{"compound": "Sr2CaPtO6", "space_group": "P21/c", "system": "at 600 K", "method": "r²SCAN", "frequency ω at which the normalized cumulative κ_L reaches 50% [1/cm]": 53, "frequency ω at which the normalized cumulative κ_L reaches 90% [1/cm]": 142}
{"compound": "HgIr2S4", "space_group": "Fd-3m", "system": "at 300 K", "method": "r²SCAN", "frequency ω at which the normalized cumulative κ_L reaches 50% [1/cm]": 39, "frequency ω at which the normalized cumulative κ_L reaches 90% [1/cm]": 156}
{"compound": "scheelite-type YAsO4", "space_group": "I41/a", "method": "r²SCAN", "root-mean-square displacement of Y along one axis at 0 K [angstrom]": 0.034, "root-mean-square displacement of As along one axis at 0 K [angstrom]": 0.032, "root-mean-square displacement of O along one axis at 0 K [angstrom]": 0.054}
{"compound": "DyAl", "space_group": "Pbcm", "method": "r²SCAN", "plasma frequency along the a axis [eV]": 1.6, "plasma frequency along the b axis [eV]": 2.1, "c-axis plasma frequency [eV]": 2.9}